First-principles data

| formula | symmetry | case | functional | remark | result | measured |
|---|---|---|---|---|---|---|
| delafossite CoPtO2 | - | - | DFT-LDA | doubtful | density of states within about 0.2 eV of the Fermi level 0.156 states/eV per atom; mean Fermi velocity 6.593 10⁵ m/s | - |
| chalcopyrite zinc tin phosphide | - | +0.8% biaxial strain in the (100) plane | DFT (PBEsol) | - | theoretical smallest direct gap 0.716 eV | unstrained ZnSnP2 (I-42d): band gap 1.45 eV (298 K) |
| SnCdCu2O4 | #164 | - | DFT (PBE) | doubtful: the average over energy may be far from the value at the Fermi level itself, and can even change the other way | density of states within about 0.2 eV of the Fermi level 0.600 states/eV per atom | - |
| AgFe | #166 | - | MACE-MPA-0 (machine-learned potential) | - | volume 15.1 Å³ per atom | - |